First-principles data

Pd3Sn4 [C2/m] by r2SCAN → ρ 9.15 g/cm^3, formation energy with respect to competing phases 8 meV per atom, atomization energy per atom 4.04 eV atom⁻¹, density of states at the Fermi energy 0.32 per eV per atom
Ta3Al2N (110) surface [P4132] by r2SCAN → surface formation energy 2.34 J m-2
TlCu2O2 [Imma] by r2SCAN → calculated minimum direct band gap 1.06 eV
ordered Sn0.125Ge0.875O2 [Pmmm] by HSE06 → calculated band gap E_g 3.54 eV
BaPt2In3 [P6/mmm] by r2SCAN → volume per atom 24.1 A^3/atom
CdAsP [I212121] by an optimally tuned hybrid (PBE-based) → tuned short-range Fock exchange fraction α 23.3 %, spread of the Wannier function used for tuning 4.31 Å²
SbAsSe3 [Pnma] by r2SCAN+rVV10 → volume per atom 25.8 A^3/atom
ErPdPb [P-62m] by r2SCAN → ρ 12.06 g/cm^3, formation energy with respect to competing phases -36 meV per atom, density of states at the Fermi energy 0.29 per eV per atom
Y2NiS [Cmcm] by r2SCAN → degree of elongation of the equilibrium particle shape 1.03, degree of flatness of the equilibrium particle shape 1.42, proportion of the equilibrium particle surface occupied by the dominant facet type 53 %, weighted surface energy of the Wulff shape 0.898 J m-2, formation energy of a 5 nm nanoparticle -1.157 eV atom⁻¹, Wulff crystal sphericity 0.84
lithium metagermanate [Cmc21] by r2SCAN → shear modulus G 45 GPa, Young's modulus of elasticity 112 GPa
Cu20GeO12(AsO4)7 [P1] by r2SCAN+U (remark: the magnetic order is undecided) → magnetic moment per atom 0.04 Bohr magnetons per atom
CuInMo2O8 [C2/c] by r2SCAN → shear modulus G 48 GPa, Young's modulus of elasticity 128 GPa
HfGeTe3 [Pnma] by r2SCANh → volume per atom 33.5 A^3/atom
Sc2Pd3Sn [P-3m1] by r2SCAN → ρ 8.27 g/cm^3, formation energy with respect to competing phases 11 meV per atom, atomization energy per atom 4.83 eV atom⁻¹, density of states at the Fermi energy 0.43 per eV per atom
La2NiO4 [I4/mmm] by r2SCAN → formation energy from the elements -2.96 eV atom⁻¹
Ti4CN [P21/c] by r2SCAN → ρ 4.74 g/cm^3, formation energy with respect to competing phases 0 meV per atom, atomization energy per atom 6.30 eV atom⁻¹, density of states at the Fermi energy 0.53 per eV per atom